First-principles data

Task: estimate the DFT (PBEsol) result for CSiO₄ [P3̄m1, No. 164] (remark: doubtful).
Answer: CBM effective mass 0.46 m₀